Computed values

| formula | case | functional | remark | log10 of the site-normalized net reaction rate in s⁻¹ at 150 °C, with competing channels neglected | log10 of the site-normalized net reaction rate in s⁻¹ at 250 °C, with competing channels neglected | log10 of the site-normalized net reaction rate in s⁻¹ at 350 °C, with competing channels neglected | log10 of the site-normalized net reaction rate in s⁻¹ at 450 °C, with competing channels neglected |
|---|---|---|---|---|---|---|---|
| OH-terminated amorphous SiO<sub>2</sub> (4.1 OH nm⁻²) | reaction C2H6ClSi* + H2 → C2H7ClSi + H* at a full inhibitor layer of dichlorodimethylsilane (bound by SiMe2Cl2 + H* → SiC2H6Cl* + HCl; 2.8 per nm²), supercell area 1.45 nm², p<sub>gas</sub> = 10 Pa | transition-state theory on optB88-vdW//r2SCAN+rVV10 | r2SCAN+rVV10 missed its lab check on layers' densities and losses; one patch of a glass that a learned potential made; the loss may only thin the layer; the slab has a lower form | -28.1 | -22.3 | -18.3 | -15.5 |